Formula & Space group & Functional & Color coordinate L* & Color coordinate a* & Colour coordinate b* & C* value in CIELAB color space \\
\hline
ordered BaAu2Ge0.5Si1.5 & P-4m2 & r2SCAN & 77 & 1 & 6 & 6 \\
Sn4Al2Ca3 & C2/m & r2SCAN & 78 & 0.00 & -3 & 3 \\
ZnCuSrBa & R3m & r2SCAN+rVV10 & 86 & 0.00 & 5 & 5 \\
NbSiSb & P4/nmm & r2SCAN & 76 & 0.00 & -6 & 6 \\
Co8Mg & I4/mmm & r2SCAN & 84 & -2 & 5 & 5 \\
Ti4BC2 & Cmcm & r2SCAN & 74 & 2 & 3 & 4 \\
PtIrNbTi & Pmmm & r2SCAN & 81 & -1 & 2 & 2 \\
Cu6Au5Sb & Immm & r2SCAN & 85 & 2 & 7 & 7 \\